crystal, system, functional, remark, result
In dangling bond (back-bonded to two P and one O) near the HfO₂/In-terminated InP(001) interface, "1.0 Å into InP from its cation-terminated (001) underside, which forms interface 2 with HfO₂", HISS, one site in one model; one charge is only metastable; the carrier is trapped on other atoms nearby; a charge may be bound only by the small cell; the same calculation in HSE06 failed its lab check on Si and SiC, thermodynamic charge-state transition energy (+1/0) from the valence band top of InP 2.19 eV; thermodynamic charge-state transition energy (0/-1) from the valence band top of InP 1.87 eV
interstitial H near the interface of Al2O3 on In-terminated InP(001), "0.3 Å into the InP from interface 2, the lower cation-terminated (001) face of InP against Al2O3, bonded to 1 O at charge +1, bonded to 1 O at charge -1", hybrid DFT (HSE06), "one site in one model; one charge is only metastable; includes a wider rearrangement of the stack; the H stays a proton, with its electrons on the stack's own atoms; this method missed its lab check", "thermodynamic charge-state transition energy (+1/0) from the valence band top of InP 1.60 eV; trap depth below the InP conduction band edge, +1/0 transition -0.28 eV; defect level (+1/0) above E_V of a-Al₂O₃ 2.91 eV; thermodynamic transition level (+1/0), energy below the conduction band minimum of amorphous Al₂O₃ 2.53 eV"